compound, symmetry, system, method, result
In2O(PO4), P-1, "(10-2) slab, terminated by O over O and O", r²SCAN, filled surface-state position with respect to the VB maximum 0.11 eV; onset of empty surface states below the bulk CB edge 0.35 eV; isotropic part of the surface stress tensor (positive for tension) 2.2 N/m
LaMgPd2Ge2(10-12) surface, P-3m1, terminated by Ge over LaMgPd2, r²SCAN, work function φ 3.98 eV